Simulation summary

formula	symmetry	system	lab value	method	remark	result
Fe5In	P-3m1	-	-	DFT-LDA	-	magnetic moment per atom 1.98 μ_B/atom
CaZrP2O8	No. 164	-	-	HSE	-	theoretical density 3.342 g/cc; mean nearest-neighbour distance 1.657 Å; lattice parameter along the a axis 5.216 Å; cell length c 6.775 Å; ⟨dNN⟩ (Ca site, 12-fold coordination) 2.800 Å
CoNi3Si8	No. 221	-2.25% [110] uniaxial strain	-	GFN1-xTB (tight binding)	-	atomic volume 14.5 Å^3/atom
CuCOBr	Pmn21	-	-	HSE06+D3	without LO-TO splitting	highest-frequency Γ mode without LO–TO splitting 2216 cm^-1
Zr2Fe2Al	No. 71	-	-	GGA-PBEsol	-	frequency of the lowest Γ-point optical mode (negative values denote imaginary frequencies) 138.0 cm^-1
ordered Cd0.6Mg0.4S0.2Te0.8	No. 160	-	-	r2SCANh	-	calculated minimum vertical band gap 1.426 eV
ordered Rb0.5K1.5NaAs	No. 156	-2% [11-20] uniaxial strain	-	r²SCAN	without LO-TO splitting	highest-frequency Γ mode without LO–TO splitting 172 cm^-1
HfV2Al3In	No. 42	-	-	r²SCAN	-	theoretical density 6.883 g/cc; mean nearest-neighbour distance 2.638 Å; lattice parameter along the a axis 5.189 Å; lattice parameter b 9.486 Å; cell length c 9.334 Å; mean separation ⟨d⟩ between indium and its 9 closest neighbors 2.769 Å
K2BaPtO4	No. 119	-	-	MACE-MPA-0 (machine-learned potential)	-	E_form -1.58 eV per atom
BaZnGa2Al	I-4m2	-2% uniaxial strain along [001]	-	HSE	-	atomic volume 22.2 Å^3/atom
Lu2Pd2PBiO2	No. 99	-	-	optB88-vdW	doubtful: it includes the strain energy of another functional's geometry	E_form -1.83 eV per atom
γ′-Ni3Al	Pm-3m	-	-	optB86b-vdW	without LO-TO splitting	highest-frequency Γ mode without LO–TO splitting 334 cm^-1
ZnCd2S2Se	No. 1	-	-	HSE	-	E_form -0.68 eV per atom
AgRhS2	No. 166	-	-	RPA@r2SCAN	-	E_form -0.46 eV per atom
Cu2HgPbS4	No. 121	under 4 GPa	-	r2SCAN+SOC	-	atomic volume 20.9 Å^3/atom
CdBeZn2S4	P3m1	on the lattice of MgBeZn2S4	-	DFT-LDA	-	calculated minimum vertical band gap 1.903 eV
CaYRh2	No. 225	-	-	rMS-RPBEl	-	atomic volume 20.1 Å^3/atom
ordered Mg0.4Zn0.6S0.4Te0.6	No. 160	-	-	r²SCAN	-	theoretical density 4.347 g/cc; mean nearest-neighbour distance 2.525 Å; lattice parameter along the a axis 4.205 Å; cell length c 51.76 Å; ⟨dNN⟩ (Mg site, 4-fold coordination) 2.612 Å
Cu2MgSiO4	C2/m	-	-	vdW-DF	-	effective mass of electrons 0.50 m_0
hcp ruthenium metal	No. 194	uniaxial strain ∥ [0001]: +3%, transverse dimensions constant	-	HSE	doubtful	strain energy 26.10 meV per atom
GaY4N5	No. 44	-	-	r²SCAN	-	ε(0) 12.5
Ta6CN5	No. 155	-	-	HSE	-	atomic volume 10.8 Å^3/atom
CaCo3SnGe	No. 187	-	-	PET-OMat-S (machine-learned potential)	-	atomic volume 16.4 Å^3/atom
3C-silicon carbide	No. 216	-	smallest direct gap 6.0 eV (3C, 298 K)	DD-RSH-CAM	-	calculated minimum vertical band gap 6.001 eV